DFT results

A surface Ga atom (bonded to 4 O, and to O of the adsorbate; 1.9 Å below the adsorbate-free surface's top heavy atom) beside the adsorbed product of the step OH* + MeOH → OMe* + H2O on hydroxylated β-Ga2O3(010), with 5.8 terminal OH and 5.8 bridging OH per nm² (coverage 0.73 per nm²) was studied in r2SCAN ΔSCF on r2SCAN+rVV10 geometries (remark: its lab check passed, but had no case like this; its calibration, in a metal, may not carry over; the product may have lower forms), where its Ga 2p3/2 core-level binding energy (CLBE, from the surface's pre-adsorption vacuum level, aligned to one measured peak) equals 1122.55 eV. A surface Ga atom (bonded to 3 As, and to C of the adsorbate; 0.2 Å below the adsorbate-free surface's top heavy atom) beside reacted GaMe3 (split into C2H6Ga (on As) and CH3 (on Ga)) on clean In₀.₅Ga₀.₅As(110) slab (adsorbate coverage of 0.69 per nm²) was studied in HSE06 ΔSCF on r2SCAN+rVV10 geometries (remark: its lab check passed, but had no case like this; the alloy is an ordered stand-in; its calibration, in a metal, may not carry over; other products may be lower), where its Ga 2p3/2 core-level binding energy (CLBE, from the surface's pre-adsorption vacuum level, aligned to one measured peak) equals 1121.38 eV. A surface Ga atom (bonded to 3 N, and to O of the adsorbate; level with the adsorbate-free surface's top heavy atom; Ga-N 1.91 to 1.94 Å, Ga-adsorbate O 2.08 Å) beside intact adsorbed CO2 on clean GaN(101̄0) slab (adsorbate coverage of 1.01 per nm²) was studied in HSE06 ΔSCF on r2SCAN+rVV10 geometries (remark: its lab check passed, but had no case like this; its calibration, in a metal, may not carry over), where its Ga 2p3/2 core-level binding energy (CLBE, from the surface's pre-adsorption vacuum level, aligned to one measured peak) equals 1122.74 eV.